DFT results

| Crystal | Symmetry | System | Theory | Remark | Result | measured |
|---|---|---|---|---|---|---|
| hexagonal ordered W0.25Mo0.75Se2 | P-6m2, hexagonal | (0001) slab | r2SCAN+rVV10 | - | surface energy 0.20 J m-2 | - |
| tetragonal Ag2ZnGeTe4 | I-4, tetragonal | - | r2SCAN+rVV10 | - | magnetic moment 0.00 Bohr magnetons per atom | - |
| orthorhombic NaBa2O | Cmme, orthorhombic | - | r2SCAN | - | elastic shear modulus 5 GPa; Young's modulus (Y) 14 GPa | - |
| cubic Ti6PdGe | Pm-3, cubic | (211) slab | r2SCAN | on (211), next to Ti | r²SCAN barrier height ΔE‡ for dissociating adsorbed N2 0.83 eV; r2SCAN dissociative adsorption energy of N2 (adjacent fragments) -6.21 eV | - |
| Ti2GaC MAX phase | P63/mmc | - | r2SCAN | - | elongation ratio of the Wulff shape 1.17; flatness of the Wulff construction 1; area fraction of the dominant facet family in the Wulff shape 42 %; surface energy weighted by Wulff facet area fractions 2.175 J m-2; E_f of a 5 nm nanoparticle -0.614 eV atom⁻¹; equilibrium morphology sphericity 0.93 | - |
| cubic MnCo7 | Im-3m, cubic | - | r2SCAN | - | calculated density 8.60 g/cm^3; formation energy with respect to competing phases -12 meV atom⁻¹; cohesive energy (E_coh) 4.61 eV atom⁻¹; density of states at the Fermi level 0.72 per eV per atom | - |
| tetragonal ScPtAl5 | P4/mmm, tetragonal | - | r2SCAN | - | formation energy of the most stable exchange antisite pair 1.30 eV | - |
| orthorhombic HgGeTe | Imm2, orthorhombic | (100) slab | r2SCAN+rVV10 | - | work function φ 4.45 eV | - |
| Al2SeO6 | Pnnm | - | r2SCAN+rVV10 | - | magnetic moment 0.00 Bohr magnetons per atom | - |
| hexagonal CdSe | P63mc, hexagonal | - | r2SCAN+rVV10 | - | calculated bandgap energy 1.04 eV | CdSe (phase not stated): band gap 1.74 eV (bulk, direct) |
| orthorhombic Gd(SeO3)Cl | Pnma, orthorhombic | - | HSE06 | - | calculated bandgap energy 6.01 eV | - |
| cubic K3BiO3 | I-43m, cubic | - | r2SCAN | - | elastic shear modulus 16 GPa; Young's modulus (Y) 40 GPa | - |
| triclinic Ga7Ta8TcF48 | P1, triclinic | - | r2SCAN | - | calculated density 4.55 g/cm^3; formation energy with respect to competing phases 98 meV atom⁻¹; cohesive energy (E_coh) 5.07 eV atom⁻¹ | - |
| hexagonal ZrTi2 | P6/mmm, hexagonal | (10-11) slab | r2SCAN | - | work function φ 3.75 eV | - |
| Ti2ReOs | Fm-3m | (311) surface | r2SCAN+rVV10 | - | work function φ 4.01 eV | - |
| Tl2SnCl6 | Fm-3m | - | r2SCAN+rVV10 | - | heat of formation -1.31 eV atom⁻¹ | - |
| Sr2Bi2Te5 | P-3m1 | - | r2SCAN+rVV10 | - | average volume per atom 36.1 Å3/atom | - |
| orthorhombic TiCo2B4 | Immm, orthorhombic | - | r2SCAN | - | calculated bandgap energy 0.00 eV | - |
| Bi4GeSe7 | P-3m1 | interstitial As | r2SCAN+rVV10, against HSE06's band edges | - | EC − ED 0.07 eV; energy of the defect's acceptor level (E_VBM = 0) 0.78 eV; deepest defect energy level (above the VBM or below the CBM, whichever is closer) 0.07 eV | - |
| orthorhombic BaMn2O4 | Pbcm, orthorhombic | (110) slab | r2SCAN+rVV10 | - | surface energy 0.83 J m-2 | - |
| rhombohedral Sb(N3)3 | R-3, rhombohedral | (0001) slab | r2SCAN+rVV10 | - | surface energy 0.12 J m-2 | - |
| monoclinic Sm2(CN2)3 | C2/m, monoclinic | (100) slab | r2SCAN | 4f levels left out | ionization potential 5.52 eV | - |
| monoclinic BiSb7Te12 | C2/m, monoclinic | interstitial Na atom | a hydrogen-like model (on r2SCAN+rVV10's band mass) | a hydrogen-like estimate | EC − ED 0.00 eV; deepest defect energy level (above the VBM or below the CBM, whichever is closer) 0.00 eV | - |
| Sb4Te3Se3 | Cm | - | HSE06 | - | calculated direct gap Eg^dir 0.21 eV; calculated band gap with SOC 0.09 eV | Sb2Se1.5Te1.5 (alloy): optical gap 0.09 eV (optical properties) |